Simulation summary

Crystal, Symmetry, System, Theory, Remark, Result
Mo5Si3, "I4/mcm, #140", 0.2 at.% excess Si, PBEsol + dilute-defect thermodynamics, the same calculation in r2SCAN missed its lab check on diffusion in compounds, "in-plane (basal) effective diffusion activation energy for interstitial Mo at 300 °C, sum of formation and migration energies 7.35 eV; in-plane (basal) effective diffusion activation energy for interstitial Si at 300 °C, sum of formation and migration energies 5.22 eV"
monoclinic HfO2, -, "Ta_Hf center, charge +1", DFT-PBEsol, -, nearest-neighbor Ta–O distance 1.95 Å; k_stretch(Ta–O) for the nearest O 10.5 eV/Å²; separation of tantalum from its 2nd nearest neighbouring oxygen atom 1.97 Å; Ta–O stretching force constant for the 2nd nearest O atom 8.3 eV/Å²; Ta–O distance (3rd to 4th nearest O atoms) 2.06 Å; spring constant for stretching between tantalum and the 3rd to 4th closest oxygen atoms 5.1 eV/Å²
amorphous oxide with a metal composition of In:Ga:Zn = 5:1:3, -, "In atom (bonded to 5 O at 2.10 to 2.15 Å), defect-free, quenched sample 1", r²SCAN with semicore states, "such values missed their lab check, which had only other elements; a learned potential made the glass", ¹¹⁵In NQCC (C_Q) -162 MHz
reaction Ti(CH3CH(CH3)O)(NH3)* → Ti(CH3CH(CH3)O)* + NH3* on N/Ti-terminated TiN(100), -, -, r²SCAN+rVV10//rev-vdW-DF2, the same calculation in rev-vdW-DF2 missed its lab check, Ea from the adsorbed reactant 0.51 eV
dissociation of GaHI2 into GaHI and I in the gas phase, -, -, B2GP-PLYP-D3(BJ)//ωB97X-D3(BJ), not checked against measurements, bond dissociation energy at 0 K 3.06 eV
gaseous SnEt2Cl2⁺, -, "doublet, cation of: dichlorodiethyltin", ωB97X-D3(BJ), -, shortest centre–ligand Sn–C bond distance 2.122 Å; longest Sn–C distance from the central atom to a ligand 2.416 Å; Sn–Cl interatomic distance (central atom to ligand) 2.265 Å; C–Sn–C angle 102 deg; smallest carbon–tin–chlorine angle 99 deg; largest C–Sn–Cl bond angle 122 deg
otherwise H-passivated Si(110) surface, -, "reaction Ge2H6(g) → GeH3* + GeH3* (dissociative adsorption) at two bonded surface atoms (bare Si and bare Si), 1.25 nm² cell", transition-state theory on r²SCAN+rVV10, this method missed its lab check on barriers, log10 of the rate coefficient in s⁻¹ for crossing the barrier out of the adsorbed state at 800 °C 10.9; log10 of the rate coefficient in s⁻¹ for crossing the barrier out of the adsorbed state at 1000 °C 11.2
amorphous HfF4 (a-HfF4), -, "ligand transfer F* + HCl → Cl* + HF, which hands Cl to a top Hf atom (originally bonded to 6 F), 1.39 nm² cell", RPBE//r²SCAN+rVV10, not checked against measurements; one site of one small amorphous model, "binding energy of the reactant on the surface before reaction (negative if bound) 0.12 eV; ΔE (separated reactants → separated products) 0.33 eV; reaction energy from the separated reactants to the adsorbed products, before desorption 0.42 eV; product desorption energy -0.09 eV"
Cu_4/MgO(100) (clean surface), -, lowest heaped or upright form, r²SCAN+rVV10, -, shortest Cu-Cu distance in the cluster 2.26 Å; shortest distance to a surface O atom 1.90 Å; cluster net charge from Bader analysis -0.28 e; Σm_Hirshfeld over the cluster atoms (spin only) 0.0 Bohr magnetons; energy to detach the cluster from the support with its shape held frozen (positive if bound) 2.85 eV
"hydroxylated hexagonal La2O3(0001), with 10.0 OH per nm²", -, "reaction O-Hf(NMe2)3* + H2O → O-Hf(NMe2)2(OH)* + HNMe2 (co-reactant's ligand exchange; following O-H* + Hf(NMe2)4 → O-Hf(NMe2)3* + HNMe2; the grafted Hf is bonded to one O and two OH of the surface), 1.20 nm² cell", r²SCAN+rVV10, the saddle covers only a later part of the step, "ΔZPE of the activation barrier, relative to the path's initial state -0.02 eV; ΔE_ZPE of the TS with respect to the separated reactants 0.16 eV"
single Re atom on freestanding 1H-phase WSe2 monolayer with two Se vacancies on opposite faces at nearest sites, -, -, rev-vdW-DF2 on r²SCAN+rVV10 geometries, the same calculation in r2SCAN+rVV10 missed its lab check; a second code binds it more weakly, "binding strength at the deepest site, measured from the isolated atom (positive if bound) 4.68 eV; transition-state energy for penetration relative to the free atom -3.41 eV"
monoclinic (P21/c) ZrO2 with Nd on 6.25% of the cation sites and compensating vacancies on 1.56% of the O sites, -, "stress-free, one quasi-random Zr30Nd2O63 cell", DFT (LDA), not checked against measurements; 4f levels left out, theoretical band gap Eg (counting any defect levels) 3.41 eV